cubic Cu (copper) (Fm-3m, #225), foreign Bi atom on the (111) crystal face, substitutional Bi on a first-layer Cu site at the base of the {100}-microfaceted (A) step of unreconstructed (557), terrace width 12.4 Å, Bi spacing 7.6 Å along the step / GGA-PBEsol (remark: converged only to about 0.04 eV) / WF shift vs. the pristine surface: -0.02 eV
Si0.5Ge0.5(100)-(2×1), with one H on each dimer atom, etch step (*Ge)2(*SiH)Ge• + ClF3(g) → (*Ge)2(*SiH)GeF + ClF2(g) (the dangling bond taking F from ClF3), 1.22 nm² cell / r²SCAN+rVV10 (remark: its k-points omit Γ, so the gap may be too wide; one random arrangement of the alloy) / HOMO level of the slab before the etch step (E<sub>vac</sub> = 0): -4.99 eV / pre-reaction lowest unoccupied energy level of the slab with respect to vacuum: -4.10 eV